DFT results

Q: What does r2SCAN give for a (1 1 0) slab of TaNbCrFe [P4mm] (4.3 Å thick)?
A: The average nearest-neighbor distance is 2.515 Å, the film thickness (nucleus to nucleus) is 2.340 Å and the minimum atomic pair distance r_min is 2.476 Å.

Q: What does LDA give for TiAlN [I-4m2]?
A: The DOS within ~0.2 eV of EF is 0.671 states/eV per atom.

Task: estimate the HISS result for MnCuIn2 [P4/mmm] (remark: doubtful: it relaxed to a cell whose proportions differ from the given one's by over 8%).
Answer: second-order elastic constant C13 40.07 GPa, second-order elastic constant C33 88.89 GPa, second-order elastic constant C44 4.14 GPa, maximum spin magnetic moment on a single atom 4.544 μ_B, VRH Poisson's ratio 0.393 and speed of sound (longitudinal, polycrystalline) 3.269 km s⁻¹

Q: What does TM give for a (11-20) slab of SrMgAu2Ge2 [P-3m1] (8.9 Å thick)?
A: The WF is 3.84 eV.